DFT results

crystal	space group	system	functional	calculated bandgap [eV]
NaMoTl2F6	Fm-3m	+2% biaxial strain in the (111) plane, other dimensions held	HSE	2.66